{"formula": "CH3C overlayer on Ir(211)", "case": "in-plane cell area 1.09 nm²", "xc": "optB88-vdW//rev-vdW-DF2", "adsorbate formation energy averaged over the layer, 0.9 nm⁻², with chemical potentials set by CH4(g) and H2(g) [eV]": 0.78, "adsorbate formation energy averaged over the layer, 2.7 nm⁻², with chemical potentials set by CH4(g) and H2(g) [eV]": 0.81, "adsorbate formation energy averaged over the layer, 3.7 nm⁻², with chemical potentials set by CH4(g) and H2(g) [eV]": 0.84, "adsorbate formation energy averaged over the layer, 4.6 nm⁻², with chemical potentials set by CH4(g) and H2(g) [eV]": 0.86, "adsorbate formation energy averaged over the layer, 5.5 nm⁻², with chemical potentials set by CH4(g) and H2(g) [eV]": 0.88, "adsorbate formation energy averaged over the layer, 7.3 nm⁻², with chemical potentials set by CH4(g) and H2(g) [eV]": 1.00}
{"formula": "adsorbed layer of C atoms on Al/Ir-terminated IrAl(110)", "case": "in-plane cell area 1.02 nm²", "xc": "optB88-vdW//rev-vdW-DF2", "remark": "not checked against measurements; the surface itself rearranges; at best metastable in rev-vdW-DF2; may be far too high, as forms that rebuild the surface were set aside", "adsorbate formation energy averaged over the layer, 9.8 nm⁻², with chemical potentials set by CH4(g) and H2(g) [eV]": 3.12}
{"formula": "adsorbed layer of Si atoms on Co/Si-terminated CoSi(100)", "case": "in-plane cell area 1.17 nm²", "xc": "rev-vdW-DF2", "remark": "not checked against measurements; at best metastable in rev-vdW-DF2", "adsorbate formation energy averaged over the layer, 16.2 nm⁻², with chemical potentials set by SiH4(g) and H2(g) [eV]": -0.29}
{"formula": "adlayer of SiH on the Si-terminated (011) surface of MnP-type RhSi (lattice parameters b < a < c)", "case": "in-plane cell area 1.58 nm²", "xc": "rev-vdW-DF2", "remark": "not checked against measurements", "adsorbate formation energy averaged over the layer, 0.6 nm⁻², with chemical potentials set by SiH4(g) and H2(g) [eV]": -0.63, "adsorbate formation energy averaged over the layer, 2.5 nm⁻², with chemical potentials set by SiH4(g) and H2(g) [eV]": -0.78, "adsorbate formation energy averaged over the layer, 5.1 nm⁻², with chemical potentials set by SiH4(g) and H2(g) [eV]": -0.76, "adsorbate formation energy averaged over the layer, 7.6 nm⁻², with chemical potentials set by SiH4(g) and H2(g) [eV]": -0.71, "adsorbate formation energy averaged over the layer, 10.1 nm⁻², with chemical potentials set by SiH4(g) and H2(g) [eV]": -0.56, "adsorbate formation energy averaged over the layer, 12.6 nm⁻², with chemical potentials set by SiH4(g) and H2(g) [eV]": -0.40}
{"formula": "layer of F adatoms on C54-TiSi2(131) with Si/Ti termination (lattice constants a < b < c)", "case": "in-plane cell area 1.11 nm²", "xc": "r²SCAN+rVV10//rev-vdW-DF2", "remark": "not checked against measurements; the surface itself rearranges; at best metastable in rev-vdW-DF2", "mean energy of formation per adsorbate from F2(g) at 16.3 per nm² [eV]": -3.97}
{"formula": "an adlayer of MoCp on Mo(110)", "case": "1.75 nm² cell", "xc": "r²SCAN+rVV10//rev-vdW-DF2", "remark": "not checked against measurements; lies above a mixture of thinner and denser layers in rev-vdW-DF2", "mean energy of formation per adsorbate from Mo(s), CH4(g) and H2(g) at 1.1 per nm² [eV]": 5.03, "mean energy of formation per adsorbate from Mo(s), CH4(g) and H2(g) at 2.3 per nm² [eV]": 5.07}
{"formula": "I adlayer on δ-Ni2Si (100) with Ni termination, indexed with b < a < c", "case": "in-plane cell area 1.05 nm²", "xc": "r²SCAN+rVV10//rev-vdW-DF2", "remark": "not checked against measurements", "mean energy of formation per adsorbate from I2(g) at 6.7 per nm² [eV]": -1.68, "mean energy of formation per adsorbate from I2(g) at 7.6 per nm² [eV]": -1.59}
{"formula": "Cp adlayer on aluminum-terminated Al3Ta(110)", "case": "in-plane cell area 1.4 nm²", "xc": "r²SCAN+rVV10//rev-vdW-DF2", "remark": "not checked against measurements", "adsorbate formation energy averaged over the layer, 0.7 nm⁻², with chemical potentials set by CH4(g) and H2(g) [eV]": 5.67, "adsorbate formation energy averaged over the layer, 1.4 nm⁻², with chemical potentials set by CH4(g) and H2(g) [eV]": 5.70, "adsorbate formation energy averaged over the layer, 2.2 nm⁻², with chemical potentials set by CH4(g) and H2(g) [eV]": 5.78, "adsorbate formation energy averaged over the layer, 2.9 nm⁻², with chemical potentials set by CH4(g) and H2(g) [eV]": 5.90, "adsorbate formation energy averaged over the layer, 3.6 nm⁻², with chemical potentials set by CH4(g) and H2(g) [eV]": 6.03, "adsorbate formation energy averaged over the layer, 4.3 nm⁻², with chemical potentials set by CH4(g) and H2(g) [eV]": 6.21}
{"formula": "atomic Al overlayer on CoAl(110) with both Al and Co exposed", "case": "in-plane cell area 0.91 nm²", "xc": "r²SCAN+rVV10//rev-vdW-DF2", "remark": "not checked against measurements; the slab's lower magnetic state isn't used", "average formation energy per adsorbate with respect to solid Al, 14.3 adsorbates/nm² [eV]": -0.54, "average formation energy per adsorbate with respect to solid Al, 15.4 adsorbates/nm² [eV]": -0.47}
{"formula": "an adlayer of atomic F on Si-terminated PtSi(011) (axes b < a < c)", "case": "1.58 nm² cell", "xc": "r²SCAN+rVV10//rev-vdW-DF2", "remark": "not checked against measurements; lies above a mixture of thinner and denser layers in rev-vdW-DF2; may be far too high, as forms that rebuild the surface were set aside", "mean energy of formation per adsorbate from F2(g) at 5.7 per nm² [eV]": -4.70}
{"formula": "B/Ni(111) adlayer system with atomic B", "case": "in-plane cell area 0.85 nm²", "xc": "rev-vdW-DF2", "remark": "not checked against measurements; the surface itself rearranges; at best metastable in rev-vdW-DF2; may be far too high, as forms that rebuild the surface were set aside; the thin slab's top layer has slid", "adsorbate formation energy averaged over the layer, 11.8 nm⁻², with chemical potentials set by BH3(g) and H2(g) [eV]": -1.35, "adsorbate formation energy averaged over the layer, 14.2 nm⁻², with chemical potentials set by BH3(g) and H2(g) [eV]": -1.28}
{"formula": "layer of adsorbed C atoms on Si-terminated ZrSi2(021) (c < a < b setting)", "case": "in-plane cell area 0.92 nm²", "xc": "rev-vdW-DF2", "remark": "not checked against measurements", "adsorbate formation energy averaged over the layer, 1.1 nm⁻², with chemical potentials set by CH4(g) and H2(g) [eV]": 1.34, "adsorbate formation energy averaged over the layer, 4.4 nm⁻², with chemical potentials set by CH4(g) and H2(g) [eV]": 1.71}
{"formula": "O-covered Mo3Si(110) surface with Si termination (atomic O adlayer)", "case": "in-plane cell area 1.35 nm²", "xc": "r²SCAN+rVV10//rev-vdW-DF2", "remark": "not checked against measurements; the surface itself rearranges; may be far too high, as forms that rebuild the surface were set aside", "mean energy of formation per adsorbate from O2(g) at 17.0 per nm² [eV]": -3.19}
{"formula": "SiH3(ads) on CoSi2(110), mixed Co–Si termination", "case": "in-plane cell area 1.21 nm²", "xc": "rev-vdW-DF2", "remark": "not checked against measurements", "adsorbate formation energy averaged over the layer, 0.8 nm⁻², with chemical potentials set by SiH4(g) and H2(g) [eV]": -1.03, "adsorbate formation energy averaged over the layer, 2.5 nm⁻², with chemical potentials set by SiH4(g) and H2(g) [eV]": -1.05, "adsorbate formation energy averaged over the layer, 3.3 nm⁻², with chemical potentials set by SiH4(g) and H2(g) [eV]": -1.06, "adsorbate formation energy averaged over the layer, 4.1 nm⁻², with chemical potentials set by SiH4(g) and H2(g) [eV]": -1.06, "adsorbate formation energy averaged over the layer, 4.9 nm⁻², with chemical potentials set by SiH4(g) and H2(g) [eV]": -1.07, "adsorbate formation energy averaged over the layer, 5.8 nm⁻², with chemical potentials set by SiH4(g) and H2(g) [eV]": -0.90}
{"formula": "Rh(111) bearing an acac adlayer", "case": "1.01 nm² cell, acac: acetylacetonate", "xc": "r²SCAN+rVV10//rev-vdW-DF2", "remark": "not checked against measurements; the slab's lower magnetic state isn't used", "coverage-dependent average formation energy per adsorbate, θ = 1.0 nm⁻², relative to CH4, H2O and H2 in the gas phase [eV]": 4.42, "coverage-dependent average formation energy per adsorbate, θ = 2.0 nm⁻², relative to CH4, H2O and H2 in the gas phase [eV]": 4.32, "coverage-dependent average formation energy per adsorbate, θ = 3.0 nm⁻², relative to CH4, H2O and H2 in the gas phase [eV]": 4.69, "coverage-dependent average formation energy per adsorbate, θ = 4.0 nm⁻², relative to CH4, H2O and H2 in the gas phase [eV]": 5.19, "coverage-dependent average formation energy per adsorbate, θ = 5.0 nm⁻², relative to CH4, H2O and H2 in the gas phase [eV]": 5.56}
{"formula": "adlayer of Cp on Al/Rh-terminated RhAl(110)", "case": "in-plane cell area 1.77 nm²", "xc": "optB88-vdW//rev-vdW-DF2", "remark": "not checked against measurements", "adsorbate formation energy averaged over the layer, 0.6 nm⁻², with chemical potentials set by CH4(g) and H2(g) [eV]": 4.99, "adsorbate formation energy averaged over the layer, 1.1 nm⁻², with chemical potentials set by CH4(g) and H2(g) [eV]": 4.99, "adsorbate formation energy averaged over the layer, 1.7 nm⁻², with chemical potentials set by CH4(g) and H2(g) [eV]": 5.01, "adsorbate formation energy averaged over the layer, 2.3 nm⁻², with chemical potentials set by CH4(g) and H2(g) [eV]": 5.02, "adsorbate formation energy averaged over the layer, 2.8 nm⁻², with chemical potentials set by CH4(g) and H2(g) [eV]": 5.15, "adsorbate formation energy averaged over the layer, 3.4 nm⁻², with chemical potentials set by CH4(g) and H2(g) [eV]": 5.23}